First-principles data

Hf<sub>3</sub>Pd<sub>2</sub>Zn (P4mm) was studied in r2SCAN meta-GGA, where its formation energy equals -0.5 eV/atom.
Within r²SCAN+rVV10, CsCrGeTe<sub>3</sub> (P2<sub>1</sub>/m) is found to have a hole mass (along b) of 0.29 m_e, a hole mass (at 3° from [101]) of 1.5 m_e and a hole mass (at 9° from [10−1]) of 15 m_e.